{"compound": "rhombohedral cobalt(III) selenide", "space_group": "R-3c, No. 167", "method": "r²SCAN", "average volume of cobalt atoms by Bader partitioning [Å³]": 10.4, "average volume of selenium atoms by Bader partitioning [Å³]": 20.6}
{"compound": "trigonal TlSb(SO4)2", "space_group": "P-3, No. 147", "method": "r²SCAN", "average volume of thallium atoms by Bader partitioning [Å³]": 30.9, "average volume of antimony atoms by Bader partitioning [Å³]": 15.7, "average volume of sulfur atoms by Bader partitioning [Å³]": 3.6, "average volume of oxygen atoms by Bader partitioning [Å³]": 16.4}
{"compound": "hexagonal NaBa3Ir2O9", "space_group": "P6_3/mmc, No. 194", "method": "r²SCAN", "average volume of sodium atoms by Bader partitioning [Å³]": 6.9, "average volume of barium atoms by Bader partitioning [Å³]": 23.1, "average volume of iridium atoms by Bader partitioning [Å³]": 10.6, "average volume of oxygen atoms by Bader partitioning [Å³]": 13.3}
{"compound": "orthorhombic LaMg5Ag2", "space_group": "Immm, No. 71", "method": "r²SCAN", "average volume of lanthanum atoms by Bader partitioning [Å³]": 27.6, "average volume of magnesium atoms by Bader partitioning [Å³]": 12.7, "average volume of silver atoms by Bader partitioning [Å³]": 48.6}
{"compound": "triclinic BaN4", "space_group": "P-1, No. 2", "method": "r²SCAN", "average volume of barium atoms by Bader partitioning [Å³]": 24.9, "average volume of nitrogen atoms by Bader partitioning [Å³]": 14.5}
{"compound": "trigonal Cs3Li2UCl9", "space_group": "P-3m1, No. 164", "method": "r2SCAN+U", "average volume of cesium atoms by Bader partitioning [Å³]": 38.5, "average volume of lithium atoms by Bader partitioning [Å³]": 3.9, "average volume of uranium atoms by Bader partitioning [Å³]": 18.7, "average volume of chlorine atoms by Bader partitioning [Å³]": 34.3}
{"compound": "monoclinic CuAuSe4", "space_group": "P2_1/m, No. 11", "method": "r²SCAN", "average volume of copper atoms by Bader partitioning [Å³]": 14.6, "average volume of gold atoms by Bader partitioning [Å³]": 22.4, "average volume of selenium atoms by Bader partitioning [Å³]": 24.7}
{"compound": "rhombohedral Na4BaSb2", "space_group": "R-3m, No. 166", "method": "r2SCAN+rVV10", "average volume of sodium atoms by Bader partitioning [Å³]": 11.7, "average volume of barium atoms by Bader partitioning [Å³]": 32.0, "average volume of antimony atoms by Bader partitioning [Å³]": 69.4}
{"compound": "orthorhombic Y2PdAu", "space_group": "Amm2, No. 38", "method": "r²SCAN", "average volume of yttrium atoms by Bader partitioning [Å³]": 16.2, "average volume of palladium atoms by Bader partitioning [Å³]": 29.0, "average volume of gold atoms by Bader partitioning [Å³]": 30.9}
{"compound": "monoclinic Nb2WSeS5", "space_group": "Cm, No. 8", "method": "r2SCAN+rVV10", "average volume of niobium atoms by Bader partitioning [Å³]": 12.5, "average volume of tungsten atoms by Bader partitioning [Å³]": 13.7, "average volume of selenium atoms by Bader partitioning [Å³]": 24.4, "average volume of sulfur atoms by Bader partitioning [Å³]": 22.5}
{"compound": "hexagonal TiNbSnN", "space_group": "P-6m2, No. 187", "method": "r²SCAN", "average volume of titanium atoms by Bader partitioning [Å³]": 9.8, "average volume of niobium atoms by Bader partitioning [Å³]": 14.5, "average volume of tin atoms by Bader partitioning [Å³]": 24.6, "average volume of nitrogen atoms by Bader partitioning [Å³]": 11.1}
{"compound": "hexagonal Ca3GaN3", "space_group": "P6_3/m, No. 176", "method": "r²SCAN", "average volume of calcium atoms by Bader partitioning [Å³]": 13.3, "average volume of gallium atoms by Bader partitioning [Å³]": 14.0, "average volume of nitrogen atoms by Bader partitioning [Å³]": 19.4}